Calculated properties

Task: estimate the HSE06 on r²SCAN geometries result for an O atom (bonded to 3 In and 1 Ga; 2.63 Å from the defect) at an O vacancy holding one H (charge +1; as H on metal; the missing O was bonded to 3 In and 1 Zn; nearest metals In at 2.0 Å, Zn at 2.0 Å, In at 2.3 Å, In at 2.4 Å and Ga at 3.2 Å) in amorphous phase of In-Ga-Zn-O with 2:1:1 cation stoichiometry (remark: such values missed their lab check; a learned potential made the glass).
Answer: C_Q (e²qQ/h) of ¹⁷O -2.51 MHz

Task: estimate the TASK on r²SCAN geometries result for Tl-doped GaAs (F-43m, 6.9×10²⁰ cm⁻³, 3.12% of Ga sites substituted) (periodic dopants in the neutral charge state, lattice vectors of the r2SCAN-relaxed undoped host, spin-orbit effects omitted) (remark: not checked against measurements).
Answer: L-valley offset from the conduction band edge in the undoped material 0.337 eV and doping-induced change in the conduction valley offset EL − Ec 0.002 eV

Task: estimate the HSE06-D3(BJ)//r²SCAN+rVV10 result for the etch step F(g) → F (on the site's own Si), with none of the surface's bonds parted (the first reaction of F• near the Si-Si back bond of (*Si)3SiCl) on Si(111) whose top-layer Si atoms each carry one Cl (surface area of 1.15 nm² per cell) (remark: this method missed its lab check on barriers; another bond may react more easily; its electronic state is in doubt; semilocal DFT tends to lower or remove radicals' barriers; the etchant has already bound at the start; the saddle may be that of another motion).
Answer: forward activation energy, relative to the initial state (IS) 0.40 eV and transition-state energy relative to the separated reactants -2.09 eV

Q: What does HSE06 ΔSCF on r²SCAN+rVV10 geometries give for a surface Ge atom (bonded to 3 Ge, and to I of the adsorbate; 1.7 Å below the adsorbate-free surface's top heavy atom) beside reacted SiH2I2 (split into H3IO2Si (with H2O2 from the slab, with no bond to the surface), H (on Ge) and I (on Ge)) on Ge(100)-(2×1):H,OH with one of each on every dimer and all OH along the same edge of the row (adsorbate coverage of 0.78 per nm²) (remark: its lab check passed, but had no case like this; a 3p hole stands in for the 3d one; other products may be lower)?
A: The Ge 3d5/2 core-level binding energy (CLBE, from the surface's pre-adsorption vacuum level, aligned to one measured peak) is 34.47 eV and the binding energy offset of the germanium 3d5/2 photoemission peak from the substrate's own peak is 0.51 eV.

Q: What does PBEsol (partly with r²SCAN force constants) + T-matrix and Boltzmann transport give for interstitial Mn in 3C-SiC in F-43m (charge +2, 5 unpaired electrons, no free-carrier scattering, 1e20 defects/cm³) (remark: the same calculation in r2SCAN missed its lab check on dopants that give free carriers; the defect's scattering is probably a little low; leaves out scattering by the defect's spin or reorientation; may not be converged in the phonon mesh)?
A: The relative lowering of the 300 K lattice thermal conductivity is 57 % and the increase in thermal resistivity at 300 K is 2.7 m K/kW.

Task: estimate the DD-PBE0 on HSE06 geometries result for S on P's site next to a vacancy of Ga in zinc-blende GaP in F-43m (charge -1, spin 1/2, about Cs symmetry, nucleus: Ga with 4 P at 2.37 to 2.41 Å, 2.37 Å from the atom with the most spin, mean of 2 alike) (remark: the isotropic part lacks core polarization).
Answer: Fermi contact term for ⁶⁹Ga 25.8 MHz and ⁶⁹Ga anisotropic hyperfine parameter b (A∥ = a + 2b) 8.07 MHz

Task: estimate the r²SCAN on r²SCAN+rVV10 geometries result for a C atom (in a molecule with no bond to the surface; bonded to 3 H and N; one of 8 alike) of intact adsorbed Hf(NMe2)4 on NH2- and NH-covered beta-phase Si3N4(0001) (6.0 and 6.0 per nm², respectively) (adsorbate coverage of 0.67 per nm²).
Answer: Bader effective charge of carbon in the ground state 0.44 e, final-state Bader charge of C, including the core-hole charge -0.71 e, gain in QTAIM electron population of the adsorbate due to the core hole (exaggerates the charge transfer) 0.05 and max–min spread in initial-state C 1s chemical shifts among like atoms 0.48 eV

Task: estimate the hybrid DFT (HSE06) result for the P_{Si}–O_{i} pair in α-quartz silicon(IV) oxide (total magnetic moment 0 μB for q = +1 and 1 μB for q = 0, metastable configuration at q = 0) (remark: a lower electronic state was found; one vibration describes it poorly; such values missed their lab check).
Answer: Huang-Rhys parameter for charge state +1, from the relaxed geometry of charge state 0 71, effective harmonic phonon energy of the q = +1 potential energy curve in the +1/0 configuration coordinate diagram 48 meV and effective harmonic phonon energy of the q = 0 potential energy curve in the +1/0 configuration coordinate diagram 39 meV

Task: estimate the RPBE result for a periodically ordered alloy containing 1 Ru_Cu per 16 Cu lattice sites in copper in Fm-3m (Cu15Ru (neutral, Im-3m), loaded in tension along [110] with the transverse and shear stresses relaxed) (remark: not checked against measurements; earlier instabilities weren't tested; too small to tell from the k-mesh's error).
Answer: Δσ_ideal/σ_ideal(pure host) 0.4 %

Task: estimate the r²SCAN+rVV10//rev-vdW-DF2 result for CH3CHCHC* → CH2CHCHC* + H* on the Si-terminated (10-11) surface of hexagonal MoSi2 (remark: the same calculation in rev-vdW-DF2 missed its lab check).
Answer: Ea from the adsorbed reactant 1.49 eV

Task: estimate the DD-PBE0 on HSE06 geometries result for the Al_{Zn}–Li_{Zn} pair in monoclinic indium gallium zinc oxide in P2/m (Ga and Zn ordered in rows, charge +1, spin 1/2, about C1 symmetry, nucleus: Zn with 4 O at 1.96 to 2.04 Å, 2.04 Å from the atom with the most spin).
Answer: CQ(⁶⁷Zn) 14.2 MHz and integrated spin magnetization in the atom's Voronoi volume -0.002 electrons

Task: estimate the optB86b-vdW on r²SCAN geometries result for a Bi_{Si} center in hexagonal titanium carbosilicide in P63/mmc (remark: not checked against measurements).
Answer: solution energy of Bi relative to bulk Bi and bulk Si 1.24 eV

Q: What does G0W0@ωB97X-D3(BJ)//ωB97X-D3(BJ) give for gaseous AlH(vinyl) (name: hydrido(vinyl)aluminium) (remark: not checked against measurements)?
A: The EB of occupied level 7 (numbered from the HOMO, degenerate levels grouped) is 14.3 eV, the EB of occupied level 8 (numbered from the HOMO, degenerate levels grouped) is 16.0 eV, the EB of occupied level 9 (numbered from the HOMO, degenerate levels grouped) is 18.9 eV and the EB of occupied level 10 (numbered from the HOMO, degenerate levels grouped) is 24.1 eV.

Q: What does rev-vdW-DF2 give for the reaction Hf(CH3)(NH2)Cp2* → Hf(NH2)Cp2* + CH3* on Hf/N-terminated HfN(100)?
A: The dTS(Hf-C), breaking bond is 3.90 Å, the transition-state imaginary-mode wavenumber with immobile slab atoms, sign dropped is 159 cm^-1, the net QTAIM charge on the adsorbate in the transition state is -1.09 e and the ZPE(TS) − ZPE(reactant state) is -0.07 eV.

Task: estimate the HSE06 (relaxed in HSE06) result for F on O's site in amorphous Ga-Zn oxide (Ga:Zn = 5:1) (at an O site originally bonded to Ga at 1.84 Å, Ga at 1.92 Å, Ga at 1.96 Å) (remark: a learned potential made the glass; not checked against measurements; one site in one model).
Answer: Fermi level, counted upwards from the conduction band minimum, at which the ion takes two electrons and parts into a neutral O vacancy and a distant ion (charge +1) 0.25 eV

Q: What does RPBE//rev-vdW-DF2 give for the reaction Ir(C2H4)2(Cp)* → Ir(C2H4)(Cp)* + C2H4* on Ir(211) precovered with 7.7 NH per nm² (1.82 nm² cell) (remark: the barrier may be too high, as the path starts above the reactants' lowest state; the clean surface was searched harder than the layer; DFT didn't follow the whole path; the clean surface's value is doubtful)?
A: The ΔEa,app (covered − clean), with gas-phase reference states is 4.71 eV.

Task: estimate the PBEsol on r²SCAN geometries result for Sn_Zr in a-Ni50Zr50 (site-averaged) (remark: not checked against measurements; a learned potential made the glass; only 2 sites gave a value).
Answer: ΔE_sub, reference: bulk Sn, bulk Zr -0.56 eV

Task: estimate the RPBE//r²SCAN+rVV10 result for the reaction Br* + H* → HBr(g) (recombinative desorption) at an adatom and the nearest rest atom (Ge-Br and Sn-H) on otherwise clean adatom-reconstructed Ge(111)-2×2 surface (A = 1.66 nm² per surface cell) (remark: r2SCAN+rVV10 missed its lab check on barriers).
Answer: forward reaction barrier, Ea,fwd 0.90 eV, Eb,rev referenced to the adsorbed products 0.18 eV and overall activation energy, largest rise from any state to a later one, with desorption included 0.90 eV

Q: What does DFT (PBEsol) give for the band of the rock of CH3 bonded to C (the 3rd highest in wavenumber of 4 such; 2 modes per cell) at the reacting site before the step ZnEt* → Zn* + Et* (earlier: ZnEt2 dissociates at its bond to Et) on bare Ru(0001) (1.0 nm² cell) (remark: not checked against measurements)?
A: The infrared intensity per cell for polarization perpendicular to the surface is 0.0 km/mol.

Task: estimate the harmonic transition-state theory on RPBE//rev-vdW-DF2 result for the surface reaction SiBrCH3* → CH3* + SiBr* on the Si termination of HfSi(210) indexed with b < c < a.
Answer: log10(k1/s⁻¹), forward step, T = 200 °C -0.8, log10(k1/s⁻¹), forward step, T = 300 °C 1.5, log10(k1/s⁻¹), forward step, T = 400 °C 3.2 and log10 of the reverse reaction rate per site in s⁻¹ at unit coverages and 300 °C 10.9

Q: What does optB88-vdW//rev-vdW-DF2 give for the reaction CHCHCCCHCHCC* + O* → CCHCCCHCHCC* + OH* on Rh(100) (remark: the same calculation in rev-vdW-DF2 missed its lab check)?
A: The activation barrier with respect to the separately adsorbed reactants is 1.27 eV.

Task: estimate the LAK on r²SCAN geometries result for α-Ga2O3 (R-3c) doped with Ta on 3.12% of the Ga sites (1.3×10²¹ cm⁻³) (periodic neutral dopants, r2SCAN lattice of the undoped material, dopant site symmetry 1, SOC not included) (remark: not checked against measurements; another form is close in energy, and other methods may prefer it).
Answer: mean energy of the third-lowest majority-spin Ta d conduction-band level relative to the VBM 5.26 eV, bottom of the third-lowest majority-spin Ta d level in the conduction band (above the valence band edge) 5.19 eV, top of the third-lowest majority-spin Ta d level in the conduction band (above the valence band edge) 5.32 eV, occupation of the third-lowest majority-spin Ta d level in the CB 0.0 % and share on Ta of the third-lowest majority-spin Ta d level in the conduction band 75 %

Q: What does HSE06 ΔSCF on r²SCAN geometries give for an O atom (of a hydroxyl; neighbours Zn at 1.99 Å (which has 4 O), Zn at 1.99 Å (4 O), Zn at 2.03 Å (4 O); H at 0.966 Å; 0.97 Å from the defect) at an O vacancy holding two H (charge +2; as one H on metal and a hydroxyl; the missing O was bonded to 2 Ga and 1 Zn; nearest metals Ga at 1.7 Å, Zn at 2.0 Å, Ga at 2.9 Å, Zn at 3.0 Å and Ga at 3.3 Å) in amorphous Ga-Zn oxide (Ga:Zn = 1:5) (remark: a learned potential made the glass; without the cell's charged background, about 0.2 eV higher per unit of positive charge)?
A: The ΔBE(O 1s) relative to the O mean in the defect-free film is 2.10 eV.

Q: What does DFT (r2SCAN) give for interstitially incorporated Rh in amorphous MgSiO3 (q = 0, ensemble mean over amorphous models, lowest-energy site in each) (remark: a learned potential made the glass)?
A: The QB(Rh) is -0.09 e and the total spin moment M_tot is 1 μ_B.

Task: estimate the r²SCAN on r²SCAN+rVV10 geometries result for an I atom (bonded to Al of the surface) of reacted SiH2I2 (split into H2ISi (on Al and N) and I (on Al)) on bare AlN(10-10) (coverage 1.08 per nm²) (remark: other products may be lower).
Answer: Bader effective charge of iodine in the ground state -0.68 e, final-state Bader charge of I, including the core-hole charge 0.03 e and gain in QTAIM electron population of the adsorbate due to the core hole (exaggerates the charge transfer) 0.20

Q: What does r²SCAN+rVV10 give for the band of the symmetric B-H stretch of BH2 bonded to Si (one mode per cell) at the reacting site after the step BH3(g) → BH2* + H* (at the two atoms of one dimer (bare Si and bare Si)) on clean Si0.5Ge0.5(001)(2×1) (in-plane cell area of 2.5 nm²) (remark: the product may have lower forms)?
A: The harmonic vibrational wavenumber ν̃ is 2557 cm^-1, the band position with Morse anharmonic correction is 2456 cm^-1 and the ν̃_harm with H replaced by ²H is 1849 cm^-1.

Task: estimate the hybrid DFT (HSE06) result for interstitial O near the interface of amorphous HfO2 on amorphous InGaZnO4 (0.0 Å into the amorphous HfO2 from interface 1, bonded to 2 O at charge +2, bonded to 1 Ga + 1 Hf + 1 Zn at charge -2) (remark: one site in one model; includes a wider rearrangement of the stack; the defect moves or rebonds away from this site; not converged with the cell's size; its depth differs with its charge; this method missed its lab check).
Answer: spacing of the (q/q−1) and (q+1/q) charge transition levels, U_eff = ε(q/q−1) − ε(q+1/q), at q = -1 -3.09 eV

Q: What does DFT (r2SCAN) give for the Be_{B}–C_{N} pair in c-boron nitride (charge 0, atom: Be with 3 N at 1.59 Å and 1 C at 2.04 Å, part of the defect)?
A: The ground-state partial charge on beryllium from Bader analysis is 1.66 e.

Q: What does transition-state theory with Eckart tunneling on PBE0-D3(BJ)//ωB97X-D3(BJ) give for the gas-phase abstraction Ru(PhEt)(chd) + F → Ru(cyclo[C(CH2CH2)CHCHCHCHCH])(chd) + HF (PhEt: ethylbenzene, chd: 1,3-cyclohexadiene) (remark: not checked against measurements; in ωB97M-V at 300 °C it's limited by collisions, so only an upper bound; overstated, as the saddle lies below the reactants)?
A: The log₁₀[k∞(100 °C)/(cm³ molec⁻¹ s⁻¹)] is -9.3, the log₁₀[k∞(200 °C)/(cm³ molec⁻¹ s⁻¹)] is -9.2, the log₁₀[k∞(300 °C)/(cm³ molec⁻¹ s⁻¹)] is -9.2 and the log₁₀[k∞(400 °C)/(cm³ molec⁻¹ s⁻¹)] is -9.2.

Q: What does DD-PBE0 on HSE06 geometries give for the Ag_{Zn}–Vac_{Zn} pair in wurtzite zinc monoxide (charge +1, spin 1, about C1 symmetry, nucleus: O with 3 Zn at 1.92 to 1.93 Å, 3.45 Å from the atom with the most spin) (remark: the ground state is unsure)?
A: The ¹⁷O A_iso is -6.13 MHz, the ¹⁷O dipolar hyperfine coupling T (A∥ = a_iso + 2T) is -4.38 MHz, the ¹⁷O nuclear quadrupole coupling e²Qq/h is 2.03 MHz and the integrated spin magnetization in the atom's Voronoi volume is 0.065 electrons.

Q: What does HSE06 ΔSCF on r²SCAN+rVV10 geometries give for an N atom (in H7NSi3; bonded to 3 Si) of reacted trisilylamine (split into H8NSi3 (on Hf and O) and H (on Hf)) on bare monoclinic-phase HfO2 (001) substrate (adsorbate coverage of 0.95 per nm²) (remark: its lab check passed, but had no case like this; the surface is metastable, as it has a lower form; other products may be lower)?
A: The N 1s core-level binding energy (CLBE, from the surface's pre-adsorption vacuum level, aligned to one measured peak) is 403.13 eV.

Q: What does HSE06 on r²SCAN geometries give for an O atom (bonded to 3 In and 1 Ga at 1.86 to 2.35 Å) in amorphous phase of In-Ga-Zn-O with 3:1:1 cation stoichiometry (defect-free, melt-quenched sample 7) (remark: such values missed their lab check; a learned potential made the glass)?
A: The C_Q (e²qQ/h) of ¹⁷O is -2.61 MHz.